compound, space group, system, method, result
cubic La4Rh3, "I-43d, #220", -, r2SCAN+rVV10, magnetic moment 0.00 μ_B/atom
triclinic TlPbCdIn5(OH)16F8, "P-1, #2", -, HSE06+D3, magnetic moment 0.00 μ_B/atom
orthorhombic WRe, "Cmme, #67", -, r2SCAN, ΔE_f 0.12 eV per atom
tetragonal KInTe2, "I4/mcm, #140", -, r2SCAN+rVV10, calculated density 5.01 g/cc; energy above the convex hull of competing phases -93 meV per atom; cohesive energy 3.03 eV per atom
Yb2Si5N8, Pmn21, -, r2SCAN, ΔE_f -1.35 eV per atom
orthorhombic Hf3WC4, "Cmmm, #65", (021) surface plane, r2SCAN, γ_surf 1.63 J m⁻²
rhombohedral Ba2Al2Si2O8Te, "R-3, #148", -, r2SCAN, compression modulus 56 GPa
orthorhombic USeS, "Pnma, #62", -, r2SCAN, calculated density 8.66 g/cc; energy above the convex hull of competing phases -28 meV per atom; cohesive energy 5.38 eV per atom; electronic density of states at the Fermi level N(E_F) 0.02 per eV per atom
hexagonal AuReN2, "P-6m2, #187", -, r2SCAN, ΔE_f -0.04 eV per atom
Rb4BaLa2ThO8, Cmce, -, r2SCAN, magnetic moment 0.00 μ_B/atom
orthorhombic Mg2In2O5, "Pbam, #55", -, HSE06, "theoretical smallest direct band-gap energy E_g,dir 3.25 eV; theoretical band gap with SOC 3.25 eV"
cubic Ba23AgW7TcO48, "F-43m, #216", -, r2SCANh, ΔE_f -2.72 eV per atom